Computed values

Q: What does r2SCAN on HSE06 geometries give for a Si atom occupying a Hf lattice site neighboring a Si atom occupying a Hf lattice site (SiHf–SiHf) in HfO₂ in #29 (charge -1, spin 1/2, about C1 symmetry, nucleus: O with 2 Si at 1.69 to 1.81 Å and 1 Hf at 2.53 Å, 1.69 Å from the atom with the most spin) (remark: this charge is never the stable one; the electron may be partly the host's own)?
A: The spin density integrated over the atom's Voronoi cell is 0.052 electrons.